Simulation summary

Compound & System & Functional & Remark & Mean energy of the second-lowest majority-spin Ce f level in the conduction band (above the valence band edge) [eV] & Bottom of the second-lowest majority-spin Ce f level in the conduction band (above the valence band edge) [eV] & Top of the second-lowest majority-spin Ce f level in the conduction band (above the valence band edge) [eV] & Filling of the second-lowest majority-spin Ce f level in the conduction band [%] & Share on Ce of the second-lowest majority-spin Ce f level in the conduction band [%] \\
\hline
α-Ga$_2$O$_3$:Ce (R-3c) with Ce_Ga on 6.25% of Ga sites, 2.6×10²¹ cm⁻³ & periodic charge-neutral doping, pristine r2SCAN lattice constants, SOC not included & r2SCAN & not checked against measurements; dopant states pin the Fermi level, so the carrier count is an estimate & 5.75 & 5.19 & 6.09 & 0.0 & 92 \\